Task: estimate the HSE06 hybrid DFT result for Pb3TiO5 (space group P21/m).
Answer: net magnetic moment μ 0.00 μB/atom

Q: What does r2SCAN+rVV10 give for MnIn7As8S32 (space group I-4) (remark: the magnetic order is undecided)?
A: The net magnetic moment μ is 0.08 μB/atom.

Q: What does HSE06 hybrid DFT give for NH4ScAs2O7 (space group P21/c, monoclinic)?
A: The net magnetic moment μ is 0.00 μB/atom.

Task: estimate the r2SCAN meta-GGA result for Y4PtS2 (space group Cmcm, orthorhombic) (remark: the magnetic order is undecided).
Answer: net magnetic moment μ 0.06 μB/atom